Simulation summary

Task: estimate the PET-OMat-S (machine-learned potential) result for NbIr₂Co (space group P4/mmm).
Answer: shear modulus (Hill average) 161.9 GPa, Young's modulus (Hill average) 404.0 GPa, energy relative to the Cmcm structure 20.00 meV/atom, Poisson's ratio (Hill average) 0.247, longitudinal speed of sound in a polycrystal 5.556 km/s and transverse speed of sound in a polycrystal 3.219 km/s